First-principles data

a tunnelling model on HSE06 (our DFT code, unrelaxed) gives P for Ge in the film (site 3, with 4 Ti, 2 Ge and 1 Si as neighbours) at a contact of amorphous Ti0.50(Si,Ge)0.50 on Si0.5Ge0.5, sample 4 a log10 of the specific contact resistivity in Ω·cm² of -8.84. a tunnelling model on HSE06 with spin–orbit coupling predicts that the a-Ti0.50Si0.50/Si contact with Si-site S in the film (wide sample #9, site #8, neighbors 5 × Ti, 3 × Si) has a log10 of the specific contact resistivity in Ω·cm² of -8.98. a tunnelling model on r2SCAN (VASP, relaxed) gives silicon contacted by amorphous Ti0.33Si0.67 (sample 4) with B in place of Si at site 1 of plane 3 (4 neighboring Si atoms) a log10 of the specific contact resistivity in Ω·cm² of -9.44. a tunnelling model on HSE06 with spin–orbit coupling predicts that Al for Si in the film (site 5, with 6 Ti and 2 Si as neighbours) at a contact of amorphous Ti0.50Si0.50 on Si, sample 6 has a log10 of the specific contact resistivity in Ω·cm² of -8.29. a tunnelling model on r2SCAN (VASP, relaxed) predicts that the Ge-site Ga impurity in the amorphous overlayer of Ti0.33(Si,Ge)0.67/Si0.5Ge0.5 contact sample #3 (site #6, neighbors Ti ×3, Ge ×1, Si ×2) has a log10 of the specific contact resistivity in Ω·cm² of -8.95. a tunnelling model on HSE06 with spin–orbit coupling gives substitutional Sn on Si site 1 (4 Si neighbors) in the film of the amorphous Ti0.33Si0.67/Si contact (sample 3) a log10 of the specific contact resistivity in Ω·cm² of -8.77. a tunnelling model on r2SCAN (VASP, relaxed) predicts that silicon contacted by amorphous Ti0.33Si0.67 (sample 3) with In in place of Si at site 2 of plane 3 (4 neighboring Si atoms) has a log10 of the specific contact resistivity in Ω·cm² of -9.18. a tunnelling model on HSE06 (VASP, unrelaxed) gives silicon contacted by amorphous Co0.50Si0.50 (sample 2) with Sb in place of Si at site 1 of plane 3 (4 neighboring Si atoms) a log10 of the specific contact resistivity in Ω·cm² of -9.36. a tunnelling model on r2SCAN (VASP, relaxed, force limit: 0.01) gives an amorphous Ti0.50(Si,Ge)0.50 contact to Si0.5Ge0.5 with Ge replaced by S in the film (site 15 of wide sample 7, neighbors: 5 Ti, 1 Ge) a log10 of the specific contact resistivity in Ω·cm² of -8.74. a tunnelling model on r2SCAN (VASP, relaxed) predicts that the In_Si point defect with 4 Ti, 2 Ge and 2 Si neighbours in amorphous Ti0.33(Si,Ge)0.67 at its contact with the Si0.5Ge0.5 substrate (site 7 of sample 4) has a log10 of the specific contact resistivity in Ω·cm² of -8.88. a tunnelling model on HSE06 with spin–orbit coupling predicts that B for Ge in plane 2 (site 3, with 2 Ge and 2 Si as neighbours) at a contact of amorphous Ti0.62(Si,Ge)0.38 on Si0.5Ge0.5, sample 1 has a log10 of the specific contact resistivity in Ω·cm² of -9.20. a tunnelling model on HSE06 with spin–orbit coupling gives silicon contacted by amorphous Co0.50Si0.50 (sample 2) with P in place of Si at site 1 of plane 4 (4 neighboring Si atoms) a log10 of the specific contact resistivity in Ω·cm² of -9.39. a tunnelling model on HSE06 with spin–orbit coupling gives silicon contacted by amorphous Ti0.50Si0.50 (sample 1) with Ga in place of Si at site 1 of plane 5 (4 neighboring Si atoms) a log10 of the specific contact resistivity in Ω·cm² of -9.19. a tunnelling model on r2SCAN (VASP, relaxed) gives the As-on-Si defect in atomic layer 4 (site 1, next to 4 Si atoms) of the Si/amorphous Ti0.50Si0.50 junction, wide sample 8 a log10 of the specific contact resistivity in Ω·cm² of -9.31. a tunnelling model on HSE06 with spin–orbit coupling gives an atom of selenium inserted among 2 Hf and 5 Si neighbours in a void of the amorphous Hf0.50Si0.50 contact film on Si (sample no. 4, site no. 3) a log10 of the specific contact resistivity in Ω·cm² of -9.26. a tunnelling model on r2SCAN (VASP, relaxed) predicts that the As_Si point defect in layer 1 of Si0.5Ge0.5/a-Ti0.62(Si,Ge)0.38 interface sample 3 (site 1, coordination environment: 3 Ti, 2 Ge, 1 Si) has a log10 of the specific contact resistivity in Ω·cm² of -9.06. a tunnelling model on r2SCAN (VASP, relaxed, force limit: 0.02, k points: 4, spin orbit: False) predicts that Sb for Si in plane 3 (site 1, with 4 Si as neighbours) at a contact of amorphous Ni0.50Si0.50 on Si, sample 3 has a log10 of the specific contact resistivity in Ω·cm² of -9.42. a tunnelling model on HSE06 with spin–orbit coupling predicts that P in a void of the film (site 3, with 5 Pt and 3 Si as neighbours) at a contact of amorphous Pt0.50Si0.50 on Si, sample 3 (remark: the film changed) has a log10 of the specific contact resistivity in Ω·cm² of -8.54. a tunnelling model on HSE06 with spin–orbit coupling predicts that silicon contacted by amorphous Co0.50Si0.50 (sample 3) with Ga in place of Si at site 1 of plane 3 (4 neighboring Si atoms) (remark: the film changed) has a log10 of the specific contact resistivity in Ω·cm² of -9.16. a tunnelling model on r2SCAN (VASP, relaxed) predicts that Si-site P at the junction of amorphous Ti0.50Si0.50 with Si (sample no. 17, layer 2, site no. 4, local environment: 3 Ti, 3 Si) has a log10 of the specific contact resistivity in Ω·cm² of -9.30. a tunnelling model on r2SCAN (VASP, relaxed) gives Sn for Si in plane 3 (site 3, with 4 Si as neighbours) at a contact of amorphous Y0.33Si0.67 on Si, sample 4 a log10 of the specific contact resistivity in Ω·cm² of -8.82. a tunnelling model on r2SCAN (our DFT code, unrelaxed) predicts that P for Si in plane 2 (site 4, with 1 Ni, 2 Ge and 2 Si as neighbours) at a contact of amorphous Ni0.50(Si,Ge)0.50 on Si0.5Ge0.5, sample 4 has a log10 of the specific contact resistivity in Ω·cm² of -9.20. a tunnelling model on r2SCAN (VASP, relaxed, k points: 4) gives Al-doped a-Ti0.50(Si,Ge)0.50/Si0.5Ge0.5 contact sample 2 (dopant on Si site 1, plane 5, coordination: 2 Ge + 2 Si) a log10 of the specific contact resistivity in Ω·cm² of -9.40. a tunnelling model on r2SCAN (VASP, relaxed, spin orbit: False) gives silicon contacted by amorphous Hf0.50Si0.50 (sample 2) with B in place of Si at site 1 of plane 3 (4 neighboring Si atoms) a log10 of the specific contact resistivity in Ω·cm² of -8.84.